Simulation summary

- trigonal BaOsSbO6 [P312]: HSE06+BSE exciton binding energy (lowest direct state) 0.940 eV
- ZrTi3O8 [Pm], +2.4% uniaxial strain along [010]: HSE06+BSE exciton binding energy (lowest direct state) 0.501 eV, excitation energy of the lowest-lying bright excitonic state 3.707 eV, index of refraction at 589 nm (excitons included) 2.472
- Gd2CN2O2 [P-3m1], -0.75% biaxial strain in the (0001) plane: HSE06+BSE (remark: doubtful) exciton binding energy (lowest direct state) 0.684 eV, index of refraction at 589 nm (excitons included) 2.057
- cubic CuBC4N4 [P-43m], -2% (110) biaxial strain: HSE06+BSE exciton binding energy (lowest direct state) 1.596 eV, excitation energy of the lowest-lying bright excitonic state 3.365 eV, index of refraction at 589 nm (excitons included) 1.934
- Rb2CuAuC4 [P4/mmm]: HSE06+BSE exciton binding energy (lowest direct state) 0.922 eV, excitation energy of the lowest-lying bright excitonic state 2.344 eV
- monoclinic C4Cl6 [C2/m], at 3 GPa: HSE06+BSE exciton binding energy (lowest direct state) 1.603 eV, excitation energy of the lowest-lying bright excitonic state 4.525 eV, index of refraction at 589 nm (excitons included) 1.924
- trigonal NaAlW2O8 [P-3m1]: HSE06+BSE exciton binding energy (lowest direct state) 2.635 eV, excitation energy of the lowest-lying bright excitonic state 3.757 eV, reflectance at 589 nm 8.367 %, refractive index at a wavelength of 589 nm 1.814 [experimental value: NaAlW2O8 (orthorhombic): refractive index = 1.702 (at 589 nm, greatest principal value)]
- alpha-cristobalite GeO2: HSE06+BSE exciton binding energy (lowest direct state) 0.971 eV, index of refraction at 589 nm (excitons included) 1.731 [experimental value: GeO2 (quartz, P3121): refractive index = 1.735]
- orthorhombic CaZrO3 [Pnma]: HSE06+BSE exciton binding energy (lowest direct state) 0.604 eV, excitation energy of the lowest-lying bright excitonic state 5.098 eV, index of refraction at 589 nm (excitons included) 2.096 [experimental value: refractive index = 2.06 (orthorhombic perovskite, at 589 nm, greatest principal value)]
- orthorhombic CS2 [Pbcn]: G0W0+BSE exciton binding energy (lowest direct state) 2.852 eV, index of refraction at 589 nm (excitons included) 1.764
- CaZrSiGeO7 [P1]: HSE06+BSE exciton binding energy (lowest direct state) 1.013 eV, excitation energy of the lowest-lying bright excitonic state 5.536 eV, index of refraction at 589 nm (excitons included) 1.883
- rhombohedral RaSiCl6 [R-3]: HSE06+BSE exciton binding energy (lowest direct state) 1.363 eV, index of refraction at 589 nm (excitons included) 1.907
- triclinic C4H12F4O2S2Sn2 [P-1], at 4.5 GPa: HSE06+BSE exciton binding energy (lowest direct state) 1.056 eV, excitation energy of the lowest-lying bright excitonic state 4.000 eV, index of refraction at 589 nm (excitons included) 2.039
- CsKI2O6 [Pm], +1.5% biaxial strain in the (001) plane, other dimensions held: HSE06+BSE exciton binding energy (lowest direct state) 0.885 eV, excitation energy of the lowest-lying bright excitonic state 3.491 eV, index of refraction at 589 nm (excitons included) 1.906
- orthorhombic Si4H11NO2Te [Pmn21]: HSE06+BSE exciton binding energy (lowest direct state) 1.632 eV, excitation energy of the lowest-lying bright excitonic state 2.892 eV
- scheelite-type YVO4, at 1.5 GPa: HSE06+BSE exciton binding energy (lowest direct state) 1.022 eV, excitation energy of the lowest-lying bright excitonic state 3.833 eV, index of refraction at 589 nm (excitons included) 2.260 [experimental value: YVO4 (I41/amd) at ambient pressure: refractive index = 1.97 (at 800 nm)]